Relaxed structures from a DFT study of the aqueous oxidation of the Si-Si bond of Si(SiH3)F2-SiH3 (a cluster model of silicon) by HO2⁻; 2 further explicit waters, multistep oxidation

They can include metastable forms and fragments. Learned potentials proposed many of the starting structures.

The reactants' complex (2 F, 11 H, 4 O and 3 Si atoms, charge -1, singlet), relaxed in B3LYP-D4 in a continuum of water:
20
pbc="F F F"
F 0.773 -1.271 -0.865
Si -0.496 -0.382 -1.376
F -0.704 -1.019 -2.88
Si -2.444 -0.925 -0.178
Si 0.158 1.85 -1.72
O 0.773 0.169 2.06
O -0.106 0.69 1.015
O 0.713 -2.446 1.95
O 3.136 0.718 1.074
H -3.415 -1.628 -1.06
H -2.122 -1.8 0.975
H -3.074 0.33 0.307
H 0.081 2.181 -3.17
H -0.749 2.764 -0.984
H 1.557 2.05 -1.267
H -0.749 1.23 1.503
H 0.71 -1.433 1.978
H 0.772 -2.649 1.006
H 2.968 1.06 0.184
H 2.217 0.51 1.447

The products' complex (2 F, 11 H, 4 O and 3 Si atoms, charge -1, singlet), relaxed in B3LYP-D4 in a continuum of water:
20
pbc="F F F"
F -0.12 1 1.783
Si -0.595 -0.183 0.552
F -1.05 -1.359 -0.608
Si -2.776 0.028 1.4
Si 0.47 2.418 -0.613
O -0.058 0.853 -0.665
O 2.032 -2.634 -0.719
O 0.555 -1.265 1.155
O 1.412 -0.649 -2.626
H -2.82 -0.319 2.851
H -3.806 -0.812 0.726
H -3.239 1.442 1.296
H 0.684 2.829 -2.022
H -0.541 3.315 -0.003
H 1.755 2.549 0.114
H 1.704 -1.382 -2.04
H 1.074 -0.904 1.889
H 1.533 -2.179 0.002
H 2.957 -2.624 -0.429
H 0.829 -0.124 -2.043

An intermediate (2 F, 11 H, 4 O and 3 Si atoms, charge -1, singlet), relaxed in B3LYP-D4 in a continuum of water:
20
pbc="F F F"
F 2.617 0.341 -0.256
Si 0.873 0.597 -0.157
F -0.891 0.864 -0.003
Si 1.018 2.794 -0.998
Si 0.581 -1.281 -1.552
O -0.804 -1.174 2.894
O -1.014 -2.272 1.98
O 0.918 0.359 1.531
O -2.801 -0.972 0.429
H 2.405 3.277 -1.259
H 0.383 3.772 -0.067
H 0.277 2.905 -2.29
H 1.27 -1.063 -2.858
H -0.831 -1.635 -1.868
H 1.21 -2.492 -0.947
H -2.984 -1.416 -0.413
H 1.812 0.161 1.85
H -0.16 -0.596 2.397
H -1.725 -1.909 1.383
H -2.156 -0.262 0.205

An intermediate (2 F, 11 H, 4 O and 3 Si atoms, charge -1, singlet), relaxed in B3LYP-D4 in a continuum of water:
20
pbc="F F F"
F -1.707 -0.131 0.099
Si -0.404 -0.769 -0.722
F -1.423 -2.093 -1.253
Si 0.967 -2.388 0.332
Si -0.188 0.023 -2.933
O 0.377 1.83 -0.467
O 0.705 0.475 -0.02
O 0.732 0.798 2.708
O -0.964 2.751 1.76
H 2.125 -1.882 1.119
H 1.518 -3.312 -0.701
H 0.147 -3.227 1.254
H 1.076 0.768 -3.191
H -0.223 -1.102 -3.913
H -1.314 0.928 -3.31
H 0.793 0.58 1.745
H 0.34 0.013 3.118
H -0.478 2.081 2.296
H -0.185 2.173 0.275
H -1.894 2.484 1.805

An intermediate (2 F, 11 H, 4 O and 3 Si atoms, charge -1, singlet), relaxed in B3LYP-D4 in a continuum of water:
20
pbc="F F F"
F -1.74 -1.326 1.387
Si -1.283 0.215 0.982
F -2.85 0.834 1.31
Si -0.277 1.522 2.652
Si -1.343 0.822 -1.287
O 0.503 -0.618 0.693
O 1.294 0.441 0.064
O 0.739 -2.587 -1.062
O 2.347 -0.633 -2.069
H 1.046 1.03 3.116
H -0.104 2.921 2.169
H -1.169 1.598 3.845
H -0.577 -0.065 -2.199
H -0.879 2.223 -1.485
H -2.76 0.795 -1.762
H 1.943 -0.217 -2.845
H 1.385 -2.055 -1.593
H 0.539 -1.407 0.063
H 1.246 -3.336 -0.713
H 1.94 -0.158 -1.267

An intermediate (2 F, 11 H, 4 O and 3 Si atoms, charge -1, singlet), relaxed in B3LYP-D4 in a continuum of water:
20
pbc="F F F"
F -2.388 0.535 -2.581
Si -1.101 0.064 -1.647
F 0.09 0.857 -2.467
Si -0.878 -2.24 -2.106
Si -1.454 0.938 0.529
O 0.763 -0.637 -0.066
O -0.161 -0.455 1.042
O 2.623 1.248 0.586
O 1.445 0.515 2.968
H 0.486 -2.547 -2.614
H -1.106 -3.031 -0.868
H -1.858 -2.708 -3.127
H -2.236 0.33 1.656
H -2.584 1.907 0.091
H -0.478 2.009 0.901
H 1.446 0.076 0.069
H 2.335 2.144 0.353
H 2.351 1.129 1.527
H 1.901 -0.214 3.414
H 0.803 0.08 2.339
